At the LAK level, RuSiS4 in Cmmm (remark: doubtful: it includes the strain energy of another functional's geometry) shows a ΔEf of -0.3 eV per atom.
According to GGA-PBEsol, Li2CdSnPb2 in R3m has a ΔEf of -0.2 eV per atom.